crystal & symmetry & case & method & remark & shortest Cr–X distance (X in the first shell) [Å] & maximum first-shell bond length around chromium [Å] \\
\hline
C3H6CrN2O6 & P21/m, monoclinic & under 2 GPa pressure & r2SCAN+rVV10 & doubtful: two programs disagree under rVV10 & 1.561 & 1.561 \\